Computed values

Task: estimate the a mean-field microkinetic model on rev-vdW-DF2 (worse than guessing on published processes) result for thermal ALD of Ir on Ir(111) using sequential pulses of Ir(Me-amd)(CO)$_{2}$, CH$_{3}$CH$_{2}$I and H$_{2}$ (doses: 10 Pa for 2 s then 100 Pa for 10 s then 100 Pa for 10 s, with 5 s purges, Me-amd: N,N'-dimethylacetamidinate) (remark: this model missed its lab check; the model has no sink for the precursor's carbon, so any that stays limits growth; by-products leave only because the model's crowding weakens their binding; unlimited, CVD-like growth from an endless supply of gas, with solid C favoured).
Answer: net Ir growth per cycle at 400 °C 170 atoms/nm²